- Rb₂CaMgSb₂ in No. 115: mBJ computed E_gap 2.07 eV